First-principles data

crystal  symmetry  system  method  remark  result
CdHg2ZnTe4  I-4  -  r²SCAN  -  atomic volume 33 Å³ per atom
ZnAl3AsSe4  P1  -  GGA-PBEsol  -  reciprocal of the direction-averaged inverse hole effective mass 0.380 m₀
ordered InAs0.875Sb0.125  R3  uniaxial [11-20] strain of +3%, laterally clamped  SevenNet-0 (machine-learned potential)  -  strain energy Es 4.674 meV atom⁻¹; stress along the uniaxial loading direction (positive for tension) 1.738 GPa
PbCr2O5  P21/m  -  GGA-PBEsol  not the ground state  formation enthalpy -1.7 eV/atom
C4H10N4Te2  P-1  at 4 GPa  r2SCAN+D3(BJ)  -  atomic volume 10 Å³ per atom
RhCo2Ru2Al5  P4/mmm  -  GGA-PBEsol  -  Voigt–Reuss–Hill shear modulus 117.1 GPa; aggregate Young's modulus Y (VRH) 295.4 GPa; C11 327.6 GPa; C12 147.6 GPa; C13 138.8 GPa; C33 348.9 GPa
La2AsPO8  I-4  +2% uniaxial strain along [100]  GGA-PBEsol  -  strain energy Es 1.521 meV atom⁻¹; stress along the uniaxial loading direction (positive for tension) 1.995 GPa
Mg2RuH6  Fm-3m  uniaxial [111] strain of +2%, laterally clamped  HSE06  -  calculated minimum direct energy gap 4.530 eV; strain energy Es 1.296 meV atom⁻¹; stress along the uniaxial loading direction (positive for tension) 2.965 GPa
Mg2ZrTiPd4Bi4  I-4  -  r²SCAN  -  atomic volume 22 Å³ per atom
Ta2NbN3  P-6  -1.5% biaxial strain in the (0001) plane  r²SCAN  -  (0001) out-of-plane strain 0.766 %
PtPdZnGa  P4mm  -  PET-OMAD-S (machine-learned potential)  -  bulk modulus B0 165 GPa
ZrMo2O8  P-3m1  uniaxial strain ε = +2% along [11-20]  DD-RSH-CAM  doubtful: the cells may differ in a second way, such as a distortion that only some of them made, so their differences needn't come from the stated change  calculated minimum direct energy gap 5.540 eV
Cu2ZnZrSe4  I-42m  -  HSE12  -  calculated minimum direct energy gap 2.158 eV
ZrAs2O6F2  P-3m1  uniaxial strain ε = +2.4% along [0001]  rev-vdW-DF2  -  strain energy Es -0.217 meV atom⁻¹; stress along the uniaxial loading direction (positive for tension) 0.219 GPa
Pb3Mg2Sn3S8  Cm  -  PET-OMAD-S (machine-learned potential)  -  Voigt–Reuss–Hill shear modulus 28.74 GPa; aggregate Young's modulus Y (VRH) 74.27 GPa; Poisson's ratio (Hill) 0.292; speed of sound (longitudinal, polycrystalline) 4.097 km s⁻¹; polycrystalline shear wave velocity 2.220 km s⁻¹; θD from the mean sound velocity 260.0 K
MnCo7  Fm-3m  -0.5% (110) biaxial strain  MEAM (force field)  -  atomic volume 11 Å³ per atom
Mn5Cu  Cmmm  -  MACE-MPA-0 (machine-learned potential)  -  formation enthalpy 0.1 eV/atom
orthorhombic CaZrO3  -  -  HSE06  -  d_max from O to its first coordination shell 2.455 angstrom
ordered Sn0.125Ge0.125Si0.75  I-4  +1.2% (100) biaxial strain  MACE-MPA-0 (machine-learned potential)  -  strain energy Es 2.471 meV atom⁻¹; avg. in-plane stress (+ = tension) 1.446 GPa
ThZrTiO6  Cm  uniaxial strain ε = -1.6% along [100]  DD-RSH-CAM+SOC  -  calculated minimum direct energy gap 6.494 eV
Ta5Nb4  I4/mmm  uniaxial strain ε = -1.5% along [001]  PET-MAD-S 1.6 (machine-learned potential)  -  strain energy Es 0.853 meV atom⁻¹; stress along the uniaxial loading direction (positive for tension) -0.955 GPa
C2F6O  P21/m  -  GW (G0W0@HSE06)  -  calculated minimum direct energy gap 10.43 eV
Mg2Zn2SiGeO8  Cm  at 16 GPa  rigid-ion Morse (force field)  -  atomic volume 10 Å³ per atom
TaV3Ge8  Immm  -  SOGGA11  doubtful: it includes the strain energy of another functional's geometry  formation enthalpy -0.2 eV/atom
Mo3SSe5  Cm  -  rev-vdW-DF2  -  reciprocal of the direction-averaged inverse hole effective mass 0.944 m₀
Te2O2SeS  Pm  -2% (001) biaxial strain  rev-vdW-DF2  doubtful: it relaxed to a cell whose proportions differ from the given one's by over 8%  threshold energy for strong absorption (10 per micrometer) 1.902 eV; reflectivity at 589 nm 46.80 %; index of refraction n for 589 nm light 5.091; imaginary refractive index (589 nm) 1.086; index of refraction n for 193 nm light 1.054; imaginary refractive index (193 nm) 1.542
Nb4Sn4BiSb3  I4mm  -  r²SCAN  -  atomic volume 22 Å³ per atom
NbWSi2C4  P3m1  -  HSE06  doubtful: it includes the strain energy of another functional's geometry  formation enthalpy 0.1 eV/atom
In2BNP2  Cm  -  r2SCAN+rVV10  -  density of electronic states g(E) within roughly 0.2 eV on either side of the Fermi level 0.026 states/eV per atom
PdAg2Se  Cmcm  -2.25% biaxial strain in the (001) plane  LDA  -  density of electronic states g(E) within roughly 0.2 eV on either side of the Fermi level 0.139 states/eV per atom
PbZn4Te5  R-3m  at 1 GPa  GGA-PBEsol  -  calculated energy band gap 0.0 eV
LiAuBr2  R-3m  -  SevenNet-0 (machine-learned potential)  -  formation enthalpy -0.9 eV/atom